Calculated properties

Formula & Space group & Functional & Remark & Result \\
\hline
Cr2BaS3 & Cmcm & DFT (r2SCAN) & - & ρ × λ (worst axis) 279 ×10⁻¹⁶ Ω m² \\
Zn2TeSe & P-4m2 & r²SCAN+rVV10 & - & modulus of rigidity 27.1 GPa; Young's modulus 70.5 GPa; Poisson's ratio σ 0.30; ρ 5.56 g/cm³; bulk modulus (K) 59.1 GPa; universal anisotropy index A^U 0.75 \\
AuSc6O12 & R-3 & DFT (r2SCAN) & - & ΔHf -3.0 eV/atom \\
PbBiO5P & P-1 & r²SCAN+SOC & - & VB spin splitting 0.00 meV; k-linear spin-splitting coefficient of the valence band 0.00 eV Å; conduction-band spin splitting Δc 0.00 meV; spin-splitting coefficient αCB 0.00 eV Å \\
PtY2Ge3 & Fmmm & DFT (r2SCAN) & - & interband part of Im ε(ω) at a photon energy of 0.5 eV 22; interband part of Im ε(ω) at a photon energy of 0.75 eV 17; interband part of Im ε(ω) at a photon energy of 1 eV 18; interband part of Im ε(ω) at a photon energy of 1.25 eV 14; interband part of Im ε(ω) at a photon energy of 1.5 eV 20; interband part of Im ε(ω) at a photon energy of 2 eV 25 \\
Ir3Rh12Cr & P4/mmm & DFT (r2SCAN) & - & magnetic moment at the Cr site 2.71 Bohr magnetons \\
Y4C2O & Imma & DFT (r2SCAN) & - & σ_abs/V for a small spherical nanoparticle in water at λ = 400–700 nm 17 μm²/μm³; σ_abs/V for a small spherical nanoparticle in water at λ = 700–1350 nm 6.5 μm²/μm³ \\
ZnAgLa2 & Pmm2 & DFT (r2SCAN) & - & σ_abs/V for a small spherical nanoparticle in water at λ = 400–700 nm 22 μm²/μm³; σ_abs/V for a small spherical nanoparticle in water at λ = 700–1350 nm 5.3 μm²/μm³ \\
AgLuBaTe3 & Cmcm & r²SCAN+rVV10 & - & occupation n_4d per Ag atom 9.9; DOS-weighted average of E − E_VBM over occupied Ag 4d states -4.50 eV; occupation n_5p per Ba atom 6.0; DOS-weighted average of E − E_VBM over occupied Ba 5p states -13.67 eV; occupation n_5d per Lu atom 2.0; occupation n_4f per Lu atom 14 \\
Ti3B2 & P4/mbm & DFT (r2SCAN) & - & log-log slope of magnetic moment versus volume 1.76; bulk modulus (K) 177 GPa \\
ZnBi2F12 & P-1 & r²SCAN+rVV10 & - & C44 20.7 GPa; C55 22.4 GPa; C66 17.6 GPa; C14 -5.2 GPa; C15 -2.3 GPa; C16 3.3 GPa \\
TmPm2Na3Se6 & C2/m & hybrid DFT (HSE06) & 4f levels left out & calculated Eg (direct) 3.01 eV \\